Simulation summary

formula & space group & functional & result & experimental value \\
\hline
Hf2Si3Bi2 & Pmmn & r²SCAN+rVV10 & crystal density 9.35 g/cm^3; decomposition energy (negative if stable) 191 meV/atom; cohesive energy 5.02 eV per atom; DOS at the Fermi level 0.48 per eV per atom & - \\
SeO2 & P42/mbc & r²SCAN & crystal density 4.05 g/cm^3; cohesive energy 3.44 eV per atom & density = 4.161 g/cm³ (downeyite, X-ray) \\
KCu2Cl4F & P-1 & r²SCAN & computed energy gap 0.71 eV & - \\
V$_{14}$Mn$_{11}$C$_{10}$ & I4/m, No. 87 & r²SCAN & crystal density 6.19 g/cm^3; decomposition energy (negative if stable) 56 meV/atom; cohesive energy 5.45 eV per atom; DOS at the Fermi level 0.46 per eV per atom & - \\
Ti$_{7}$B$_{10}$C$_{2}$ & P$\bar{6}$m2, No. 187 & r²SCAN & total magnetic moment per atom 0.00 Bohr magnetons per atom & - \\
CrMn$_{2}$Pd & P4/mmm, No. 123 & r²SCAN & total magnetic moment per atom 0.00 Bohr magnetons per atom & - \\
Ga$_{2}$Ge$_{3}$Bi$_{5}$ & Pm, No. 6 & r²SCAN+rVV10 & volume per atom 30.4 Å³ per atom & - \\
MoOCl$_{2}$ & C2/m, No. 12 & HSE & computed energy gap 0.00 eV & - \\